Calculations on the dissociative attachment process e + BaF$_2$ → F + BaF⁻ in the gas phase with B2GP-PLYP-D3(BJ)//ωB97X-D3(BJ) (remark: not checked against measurements) yield a thermochemical reaction threshold ΔE(0 K) of 5.20 eV.

With PBE0-D3(BJ)//ωB97X-D3(BJ), we obtain for the gas-phase dissociative ionization e⁻ + SiMe4 → SiMe3⁺ + CH3 + 2 e⁻ (remark: not checked against measurements) a thermochemical reaction threshold ΔE(0 K) of 10.03 eV.

With B2GP-PLYP-D3(BJ)//ωB97X-D3(BJ), we obtain for the gas-phase dissociative ionization e⁻ + AsH2(NHMe) → AsH2 + NHMe⁺ (rearranged) + 2 e⁻ (remark: not checked against measurements) a thermochemical reaction threshold ΔE(0 K) of 8.45 eV.

Calculations on the gas-phase ion-pair formation e⁻ + Se(CF3)2 → Se(CF3)⁻ + CF3⁺ + e⁻ with r2SCAN-D4//ωB97X-D3(BJ) (remark: not checked against measurements) yield a thermochemical reaction threshold ΔE(0 K) of 8.80 eV.

With CCSD(T)//ωB97X-D3(BJ), we obtain for formation of the SiH$_3$⁺ fragment ion via e⁻ + Ge(SiH$_3$) → Ge + SiH$_3$⁺ + 2e⁻ in the gas phase (remark: not checked against measurements; an atom's spin-orbit lowering may be too small) a thermochemical reaction threshold ΔE(0 K) of 10.40 eV.

With ωB97M-V//ωB97X-D3(BJ), we obtain for the reaction OsOF$_3$(g) + e⁻ → OsOF$_2$⁺(g) + F⁻(g) + e⁻ (remark: not checked against measurements) a thermochemical reaction threshold ΔE(0 K) of 10.08 eV.

With r2SCAN-D4//ωB97X-D3(BJ), we obtain for the gas-phase dissociative ionization e⁻ + GaH3(PMe3) → GaH2(PMe3)⁺ + H + 2 e⁻ (remark: not checked against measurements) a thermochemical reaction threshold ΔE(0 K) of 8.69 eV.

Calculations on the dissociative attachment process e + SnOCl → Cl + SnO⁻ in the gas phase with CCSD(T)//ωB97X-D3(BJ) (remark: not checked against measurements) yield a thermochemical reaction threshold ΔE(0 K) of 1.06 eV.